Computed values

We ran BEEF-vdW on NiIn in P6/mmm and found that its volume is 18.1 Å³ per atom.